* diffusion of the Si vacancy along the coincidence interface of Si-terminated CoSi2(111) with bcc Ta(110), matched at 5:8 surface cells, rotated by 24.7°, Ta strained by 0.5% and -1.5%: RPBE (remark: the same calculation in r2SCAN missed its lab check; an idealized interface) segregation energy relative to the same defect in bulk CoSi₂ (negative = favourable) -1.19 eV
* diffusion of the pair of substitutional Cl and a vacancy on Si sites along the coincidence interface of Si-terminated CoSi2(111) with β-Si3N4(0001), matched at 4:1 surface cells, rotated by 0°, Si3N4 strained by -1.2% and -1.2%: RPBE (remark: the same calculation in r2SCAN missed its lab check; an idealized interface; depends on the coverage, as the cell is narrow) segregation energy relative to the same defect in bulk CoSi₂ (negative = favourable) -1.47 eV
* diffusion of the Si self-interstitial along the coincidence interface of Si-terminated CoSi2(111) with two sheets of graphene, 3:7 surface unit cell match, twist angle 10.9°, graphene strain 0.1% and 0.1%: r2SCAN+rVV10 (remark: the same calculation in r2SCAN missed its lab check; an idealized interface; the defect's lowest form includes an antisite, and might come apart) segregation energy relative to the same defect in bulk CoSi₂ (negative = favourable) -1.53 eV
* diffusion of the interstitial H along the coincidence interface of Si-terminated CoSi2(111) with N-terminated WC-type TaN(0001), 7:12 coincidence cell, rotation angle 10.9°, TaN strained by -2.2% and -2.2%: PBEsol (remark: the same calculation in r2SCAN missed its lab check; an idealized interface; a lower structure may exist; the clean interface may be only metastable) segregation energy relative to the same defect in bulk CoSi₂ (negative = favourable) -0.78 eV